First-principles data

Within PBE, the TiC gate on 1.8 nm HfO₂ with a 0.7 nm SiO₂ interfacial layer and 4 Hf in the atomic plane of contact is found to have a gate voltage at threshold of -0.566 V, an areal carrier density in the channel of 21.0 10¹²/cm², an effective work function of 3.64 eV and a work of separation of 3.56 J/m^2.